Simulation summary

When tricarbon disulfide (C$_{3}$S$_{2}$) (Cmce) is calculated with r²SCAN+rVV10, the bulk modulus is 8 GPa.
We ran DFT (r2SCAN) on C3 Hf4 P2 V1 (P$\bar{3}$m1) and found that its bulk modulus is 193 GPa.
When FeSiB (C2/m) is calculated with DFT (r2SCAN), the bulk modulus is 213 GPa.
We ran DFT (r2SCAN) on silver metaniobate (AgNbO$_{3}$) (I4$_{1}$) and found that its bulk modulus is 44 GPa.